Computed values

[GGA-PBEsol] rhombohedral As2Ga4InP3 (space group No. 160): cell volume per atom = 22 Å^3/atom
[PET-MAD-S 1.6 (machine-learned potential)] tetragonal AsBiGa2 (space group No. 122), on the lattice of Al2AsBi (remark: without LO-TO splitting): top zone-centre optical mode = 241 cm⁻¹
[r²SCAN] tetragonal BaCdO8W2 (space group No. 119): cell volume per atom = 17 Å^3/atom
[GGA-PBEsol] trigonal InNaSe2 (space group No. 164), -2% biaxial strain in the (0001) plane (remark: without LO-TO splitting): top zone-centre optical mode = 217 cm⁻¹